Calculated properties

Compound; System; Functional; Remark; Initial-state Zn 1s core-level binding energy shift relative to the Zn average in the defect-free film [eV]; Change in the atom's initial-state Zn 1s binding energy on introducing the defect [eV]
Ga-Zn-O in the amorphous phase (Ga:Zn at. ratio 1:1); "Zn atom (neighbours O at 1.90, 2.03, 2.04 and 2.05 Å; nearest metal Zn at 2.79 Å; 3.89 Å from the defect) at interstitial H (charge +1; as a hydroxyl; nearest metals Ga at 2.4 Å, Zn at 2.6 Å, Ga at 3.2 Å, Zn at 3.4 Å and Zn at 3.6 Å)"; r2SCAN meta-GGA; "not checked against measurements; a learned potential made the glass; includes a lasting rearrangement of the glass; without the cell's charged background, about 0.2 eV higher per unit of positive charge; with the core hole its sign may differ"; 0.04; -0.65
a-InGaZnO (In:Ga:Zn = 3:1:1); "Zn atom (with a share of the trapped electrons; neighbours O at 1.96 and 2.06 Å; nearest metal Zn at 2.51 Å; 1.87 Å from the defect) at an O vacancy with one H 2.1 Å away (charge -1; as H on metal; the missing O was bonded to 1 In and 3 Zn; the metals nearest to the vacant site are Zn at 1.6 Å, Zn at 1.9 Å, In at 2.0 Å, Zn at 2.7 Å and Zn at 3.3 Å)"; r2SCAN meta-GGA; "not checked against measurements; a learned potential made the glass; it may ionize in a larger cell; metals trap two of the electrons, and in HSE06 such forms are almost never as stable as charge +1; without the cell's charged background, about 0.2 eV higher per unit of positive charge; with the core hole its sign may differ"; 1.09; 0.99
a-InGaZnO (In:Ga:Zn = 5:1:3); "Zn atom (bonded to 5 O; 3.33 Å from the defect) at an O vacancy holding one H (charge +1; as H on metal; the missing O was bonded to 2 In and 2 Zn; nearest metals Zn at 1.8 Å, In at 2.2 Å, In at 2.2 Å, Zn at 2.9 Å and Zn at 3.5 Å)"; r2SCAN meta-GGA; "not checked against measurements; a learned potential made the glass; without the cell's charged background, about 0.2 eV higher per unit of positive charge; with the core hole its sign may differ"; -0.06; -0.04
In-Zn-O in the amorphous phase (In:Zn at. ratio 2:1); "Zn atom (bonded to 4 O; 2.73 Å from the defect) at an O vacancy (charge +2; the missing O was bonded to 2 In and 1 Zn; nearest metals Zn at 1.5 Å, In at 2.1 Å, Zn at 2.7 Å, In at 2.9 Å and Zn at 3.1 Å)"; r2SCAN meta-GGA; "not checked against measurements; a learned potential made the glass; without the cell's charged background, about 0.2 eV higher per unit of positive charge; with the core hole its sign may differ"; -0.25; -0.21
Ga-Zn-O in the amorphous phase (Ga:Zn at. ratio 1:2); "Zn atom (bonded to 4 O; 2.62 Å from the defect) at an O vacancy holding two H (charge +2; as one H on metal and a hydroxyl; the missing O was bonded to 1 Ga and 3 Zn; nearest metals Ga at 1.7 Å, Zn at 2.1 Å, Zn at 2.3 Å, Zn at 2.9 Å and Ga at 3.4 Å)"; r2SCAN meta-GGA; "not checked against measurements; a learned potential made the glass; without the cell's charged background, about 0.2 eV higher per unit of positive charge; with the core hole its sign may differ"; 0.96; 0.91
a-InGaZnO (In:Ga:Zn = 1:1:2); "Zn atom (bonded to 4 O; 3.40 Å from the defect) at an O vacancy with one H 3.4 Å away (charge -1; as H on metal; the missing O was bonded to 1 Ga and 3 Zn; the metals nearest to the vacant site are Zn at 1.5 Å, Ga at 1.6 Å, Zn at 2.8 Å, Zn at 3.3 Å and Zn at 3.4 Å)"; r2SCAN meta-GGA; "not checked against measurements; a learned potential made the glass; metals trap two of the electrons, and in HSE06 such forms are almost never as stable as charge +1; without the cell's charged background, about 0.2 eV higher per unit of positive charge; with the core hole its sign may differ"; 0.15; -0.09
a-InGaZnO (In:Ga:Zn = 2:1:3); "Zn atom (bonded to 4 O; 3.86 Å from the defect) at an O vacancy holding one H (charge +1; as H on metal; the missing O was bonded to 3 In and 1 Zn; nearest metals In at 2.0 Å, In at 2.1 Å, Zn at 2.5 Å, In at 2.6 Å and Zn at 3.2 Å)"; r2SCAN meta-GGA; "not checked against measurements; a learned potential made the glass; without the cell's charged background, about 0.2 eV higher per unit of positive charge; with the core hole its sign may differ"; -0.14; 0.04
amorphous In-Zn oxide (In:Zn = 1:3); "Zn atom (bonded to 4 O; 2.43 Å from the defect) at an O vacancy (charge +2; the missing O was bonded to 1 In and 3 Zn; nearest metals Zn at 2.2 Å, Zn at 2.4 Å, Zn at 2.4 Å, In at 2.6 Å and Zn at 3.1 Å)"; r2SCAN meta-GGA; "not checked against measurements; a learned potential made the glass; without the cell's charged background, about 0.2 eV higher per unit of positive charge; with the core hole its sign may differ"; 0.50; 0.28